* intermetallic ScTiCo₂ in No. 123, Y(Sc), 1 in 8: PBEsol+DMFT long-time d-shell moment in the paramagnet (maximum over sites) 0.313 μB, max. instantaneous d moment 1.611 μB
* intermetallic MnFe₄Co₃ in No. 166, neutral v(Mn), 32-atom cell: r2SCAN average outward movement of the atoms coordinating the defect site -0.078 Å, max. displacement of host atoms 0.161 Å
* intermetallic AuGa in No. 62, (110) facet, 9.3 Å film: HSE06 (remark: doubtful: it includes the strain energy of another functional's geometry) surface energy per unit area 0.82 J/m^2
* BaP₂O₄H₄ in No. 68, Cl(O), 1 in 16: SevenNet-l3i5+D3(BJ) (machine-learned potential) ΔE_sub 2.19 eV
* ordered In₀.₆Al₀.₄P₀.₂Sb₀.₈ in No. 160: PBEsol formation energy per atom -0.10 eV/atom
* ordered Rb₀.₂Na₀.₈I in No. 12: PBEsol volume 35.8 Å3/atom
* intermetallic Pd₂Au₂Bi in No. 127, (100) facet, 3.6 Å film: r2SCAN surface energy per unit area 1.15 J/m^2
* intermetallic WAl in No. 129, (100) facet, 13.0 Å film: r2SCAN average DOS within approximately ±0.2 eV of the Fermi level 0.503 states/eV per atom
* Ca₅Ge₃O in No. 69: PBEsol a-axis length 10.84 Å, cell length b 10.86 Å, cell parameter along the c axis 14.56 Å
* Li₂EuGeS₄ in No. 121, (100) facet, 9.7 Å film: PBEsol largest local spin magnetic moment μ_spin 6.819 μB
* intermetallic Ru₂PtAl₃ in No. 123: PBEsol C33 366.5 GPa, C44 111.3 GPa, polycrystalline Poisson's ratio ν (Hill average) 0.290, vL (polycrystal) 6.005 km s⁻¹, aggregate shear-wave velocity VS 3.264 km s⁻¹, Debye temperature derived from elastic moduli 455.8 K
* In4Ga2B2As7N in Cm, far pair: PET-MAD-S 1.6 (machine-learned potential) E(pair) − E(isolated defects) -0.039 eV